First-principles data

We ran r2SCAN on tin silicide (Sn<sub>5</sub>Si<sub>3</sub>) in P-4m2, No. 115 and found that its Debye temperature from elastic constants is 277.0 K. We ran r2SCAN on cesium telluride (Cs<sub>2</sub>Te<sub>5</sub>) in C2/m, No. 12 and found that its Debye temperature from elastic constants is 115.2 K. We ran PET-OMat-S (machine-learned potential) on La3Cu in Imm2 and found that its Debye temperature from elastic constants is 129.0 K. When MnPd<sub>7</sub> intermetallic in I4/mmm, No. 139 is calculated with MACE-MPA-0 (machine-learned potential), the Debye temperature from elastic constants is 296.9 K. When LaTiO3 in Imma is calculated with PBEsol, the Debye temperature from elastic constants is 413.3 K. We ran PBEsol on zirconium tungsten germanide (Zr<sub>2</sub>WGe<sub>6</sub>) in C222, No. 21 and found that its Debye temperature from elastic constants is 443.5 K. When PbGeSi<sub>4</sub>N<sub>8</sub> in I-4, No. 82 is calculated with BEEF-vdW, the Debye temperature from elastic constants is 657.0 K. When C<sub>4</sub>H<sub>14</sub>Br<sub>2</sub>CoN<sub>2</sub>O<sub>6</sub> in P2<sub>1</sub>/c, No. 14 is calculated with PBEsol, the Debye temperature from elastic constants is 272.8 K.